Simulation summary

| Crystal | Space group | System | Theory | Remark | Isotropic ⁶⁹Ga hyperfine coupling a [MHz] | Axial ⁶⁹Ga hyperfine coupling b (A∥ = a + 2b) [MHz] |
|---|---|---|---|---|---|---|
| GaN | - | F_N-Mn_Ga pair, charge -1, spin 5/2, about C1 symmetry, nucleus: Ga with 4 N at 1.91 to 1.97 Å, 3.15 Å from the atom with the most spin | r2SCAN on HSE06 geometries | the isotropic part lacks core polarization; in a test radical the isotropic part was over 25% off the all-electron value | 10.4 | 0.62 |
| beta-Ga2O3 | C2/m | V_O-V_O pair, charge +1, spin 1/2, on the O site with 3 Ga at a mean 1.91 Å and the O site with 3 Ga at a mean 1.87 Å, about C1 symmetry, nucleus: Ga with 4 O at 1.83 to 1.91 Å, 5.79 Å from the atom with the most spin | r2SCAN on HSE06 geometries | this charge is never the stable one; the isotropic part lacks core polarization; in a test radical the isotropic part was over 25% off the all-electron value | 43.7 | 1.58 |